Computed values

r2SCAN+rVV10 run on CdZn4Se4S (space group Imm2) finished: density = 5.23 g cm⁻³, formation energy with respect to competing phases = 13 meV per atom, atomisation energy per atom = 3.01 eV/atom
r2SCAN+rVV10 run on rhombohedral Ni2PtSn4 (space group R-3m, no. 166) finished: density = 9.90 g cm⁻³, formation energy with respect to competing phases = -2 meV per atom, atomisation energy per atom = 4.59 eV/atom, N(E_F) = 0.30 per eV per atom
r2SCAN+rVV10 run on trigonal FeIn36Te18Se17 (space group P3m1, no. 156) finished: density = 5.69 g cm⁻³, formation energy with respect to competing phases = 55 meV per atom, atomisation energy per atom = 3.13 eV/atom, N(E_F) = 0.00 per eV per atom
r²SCAN run on orthorhombic Na2Au4Zn3 (space group Cmcm, no. 63) finished: density = 10.52 g cm⁻³, formation energy with respect to competing phases = 63 meV per atom, atomisation energy per atom = 2.51 eV/atom, N(E_F) = 0.32 per eV per atom
r²SCAN run on Ra2ErO3Cl (space group P4/nmm) finished: density = 7.83 g cm⁻³, formation energy with respect to competing phases = -37 meV per atom
r2SCAN+rVV10 run on hexagonal BaLa3Se4 (space group P63/mmc, no. 194) finished: density = 6.08 g cm⁻³, formation energy with respect to competing phases = 25 meV per atom, atomisation energy per atom = 5.49 eV/atom, N(E_F) = 0.54 per eV per atom
r²SCAN run on orthorhombic AgZn2BO4 (space group Pmn21, no. 31) finished: density = 6.20 g cm⁻³, formation energy with respect to competing phases = 38 meV per atom, atomisation energy per atom = 4.56 eV/atom
r²SCAN run on cubic SrPd3O4 (space group Pm-3n, no. 223) finished: density = 7.83 g cm⁻³, formation energy with respect to competing phases = -87 meV per atom, atomisation energy per atom = 4.49 eV/atom